First-principles data

Formula  System  Method  Intrinsic atomic orbital (IAO) charge of the Rh atom [e]  Average intrinsic atomic orbital (IAO) charge per ammonia ligand [e]  Average IAO charge per water ligand [e]  Most positive H atomic charge (IAO) [e]
triply charged cation [Rh(NH3)3(H2O)3]³⁺ in water  singlet state, octahedral geometry  ωB97M-V/SMD//B3LYP-D4 with no outer waters  1.28  0.38  0.20  0.447